DFT results

Ca3Rh8In (Cm), neutral Ca-on-Rh antisite (site 4 of 4), 36-atom cell, from the pure elements by hybrid DFT (HSE06) (remark: doubtful: it includes the strain energy of another functional's geometry) => formation energy 1.12 eV
CdPbNa<sub>2</sub>Cl<sub>6</sub> (R3, #146), neutral sodium vacancy (site 1 of 2), 30-atom host supercell, chemical potentials taken from the elemental phases by hybrid DFT (HSE06) (remark: doubtful: it includes the strain energy of another functional's geometry) => formation energy 4.73 eV
PdZrMg (P31m, #157), neutral palladium vacancy (6-fold site), 27-atom host supercell, chemical potentials taken from the elemental phases by PET-OMAD-S (machine-learned potential) => formation energy 1.25 eV
Al<sub>5</sub>CuTa<sub>2</sub> (P4/mmm, #123), neutral aluminum vacancy (next to 6 Al, 2 Cu and 4 Ta), 32-atom host supercell, chemical potentials taken from the elemental phases by r2SCAN+SOC (remark: doubtful: it includes the strain energy of another functional's geometry) => formation energy 3.00 eV
AuPd<sub>5</sub> (C2/m, #12), neutral antisite gold on the palladium sublattice (site 3 of 3), 36-atom supercell, Au-rich conditions by DFT (PBEsol) => formation energy -0.14 eV
YRuZn2 (I4/mmm), neutral Y-on-Zn antisite, 32-atom cell, from the pure elements by r2SCAN+rVV10 => formation energy 1.37 eV
Ti<sub>2</sub>Ba<sub>2</sub>O<sub>5</sub> (P4/mmm, #123), neutral antisite barium on the titanium sublattice, 36-atom host supercell, chemical potentials taken from the elemental phases by PET-MAD-S 1.6 (machine-learned potential) => formation energy 1.56 eV
Fe9Co2Pt (P4/mmm), neutral Co vacancy, 24-atom cell, from the pure elements by DFT (LDA) (remark: doubtful: it includes the strain energy of another functional's geometry) => formation energy 2.28 eV
Sn<sub>3</sub>PbBa<sub>4</sub>O<sub>12</sub> (Im-3m, #229), neutral tin vacancy, 40-atom host supercell, chemical potentials taken from the elemental phases by PET-MAD-S 1.6 (machine-learned potential) => formation energy 11.60 eV
SnGe<sub>11</sub>Si<sub>4</sub> (P1, #1), neutral germanium vacancy (site 11 of 11), 32-atom host supercell, chemical potentials taken from the elemental phases by DFT (PBEsol) => formation energy 2.57 eV
Co<sub>3</sub>Ti<sub>5</sub> (P6<sub>3</sub>/mcm, #193), neutral titanium vacancy (8-fold site), 32-atom supercell, Co-rich conditions by hybrid DFT (HSE06) (remark: doubtful: it includes the strain energy of another functional's geometry) => formation energy 1.34 eV
Pb<sub>5</sub>Mg<sub>2</sub>S<sub>4</sub>Se<sub>3</sub> (R3m, #160), neutral selenium interstitial, 42-atom host supercell, chemical potentials taken from the elemental phases by PET-OMAD-S (machine-learned potential) => formation energy 1.62 eV
SbTeCl (P3m1, #156), neutral chlorine vacancy, 27-atom host supercell, chemical potentials taken from the elemental phases by DFT (LDA) (remark: doubtful: it includes the strain energy of another functional's geometry) => formation energy 2.28 eV
AgGeAsO<sub>5</sub> (C2/c, #15), neutral arsenic vacancy, 32-atom host supercell, chemical potentials taken from the elemental phases by DFT (r2SCAN) (remark: doubtful) => formation energy 7.93 eV
CuAgFeO<sub>4</sub> (Imma, #74), neutral copper vacancy, 28-atom host supercell, chemical potentials taken from the elemental phases by DFT (PBEsol) => formation energy 1.74 eV
NiRuY<sub>2</sub> (Fm-3m, #225), neutral ruthenium vacancy, 32-atom host supercell, chemical potentials taken from the elemental phases by mBEEF (remark: doubtful: it includes the strain energy of another functional's geometry) => formation energy 0.76 eV
GaFeRuHf (F-43m, #216), neutral iron vacancy, 32-atom host supercell, chemical potentials taken from the elemental phases by DFT (r2SCAN) => formation energy -0.34 eV
Fe3Ni (R-3m), neutral Fe vacancy, 32-atom cell, Ni-rich by DFT (PBEsol) => formation energy 1.93 eV
Sc2In3 (P4/m), neutral In-on-Sc antisite, 30-atom cell, Sc-rich by DFT (PBEsol) => formation energy 2.05 eV
AlGa<sub>7</sub>AsSb<sub>7</sub> (R3m, #160), neutral antisite aluminum on the antimony sublattice (site 7 of 7), 48-atom host supercell, chemical potentials taken from the elemental phases by DFT (PBEsol) => formation energy 1.48 eV
In<sub>2</sub>B<sub>3</sub>N<sub>5</sub> (Cm, #8), neutral nitrogen vacancy (site 4 of 5), 30-atom host supercell, chemical potentials taken from the elemental phases by hybrid DFT (HSE06) (remark: doubtful: it includes the strain energy of another functional's geometry) => formation energy 0.87 eV
orthorhombic K2Po2Zn (Ibam, No. 72), V_K[0] defect, 30-atom supercell, referenced to the pure elements by hybrid DFT (HSE06) (remark: doubtful: it includes the strain energy of another functional's geometry) => formation energy 2.97 eV
GaPdLaN (P4/nmm, #129), neutral gallium vacancy, 32-atom host supercell, chemical potentials taken from the elemental phases by SevenNet-l3i5 (machine-learned potential) => formation energy 1.54 eV
TiSnBa<sub>2</sub>O<sub>6</sub> (Fm-3m, #225), neutral oxygen vacancy, 40-atom host supercell, chemical potentials taken from the elemental phases by r2SCAN+rVV10 (remark: doubtful: it includes the strain energy of another functional's geometry) => formation energy 4.69 eV
Sn<sub>2</sub>Ni<sub>3</sub>CuSb (Cm, #8), neutral antisite nickel on the tin sublattice (6-fold site), 35-atom host supercell, chemical potentials taken from the elemental phases by DFT (PBEsol) => formation energy 1.77 eV
Ga<sub>2</sub>MnV<sub>3</sub>C<sub>2</sub> (P3m1, #156), neutral carbon vacancy (next to 6 V), 32-atom host supercell, chemical potentials taken from the elemental phases by r2SCAN+rVV10 (remark: doubtful: it includes the strain energy of another functional's geometry) => formation energy 2.88 eV
AgPd<sub>2</sub>Se<sub>4</sub> (Fd-3m, #227), neutral antisite silver on the selenium sublattice, 56-atom host supercell, chemical potentials taken from the elemental phases by SCAN+rVV10 (remark: doubtful: it includes the strain energy of another functional's geometry) => formation energy 1.21 eV
Pb<sub>4</sub>MgS<sub>5</sub> (Immm, #71), neutral lead vacancy (site 2 of 2), 30-atom host supercell, chemical potentials taken from the elemental phases by hybrid DFT (HSE06) (remark: doubtful: it includes the strain energy of another functional's geometry) => formation energy 2.45 eV
ScCuZrSe4 (Imma), neutral Se vacancy (next to 1 Cu, 2 Sc and 1 Zr), 28-atom cell, from the pure elements by hybrid DFT (HSE06) (remark: doubtful: it includes the strain energy of another functional's geometry) => formation energy 3.76 eV
Hg<sub>2</sub>Cd<sub>2</sub>SSe<sub>3</sub> (Pm, #6), neutral cadmium vacancy (next to 1 S and 3 Se), 32-atom host supercell, chemical potentials taken from the elemental phases by DFT (LDA) (remark: doubtful: it includes the strain energy of another functional's geometry) => formation energy 3.24 eV
Rh<sub>3</sub>Nb<sub>2</sub>Ta (P4/mmm, #123), neutral antisite tantalum on the niobium sublattice, 24-atom host supercell, chemical potentials taken from the elemental phases by SCAN+rVV10 (remark: doubtful: it includes the strain energy of another functional's geometry) => formation energy -0.06 eV
Al<sub>2</sub>InY<sub>5</sub> (Fmmm, #69), neutral indium vacancy, 32-atom host supercell, chemical potentials taken from the elemental phases by DFT (r2SCAN) => formation energy 2.99 eV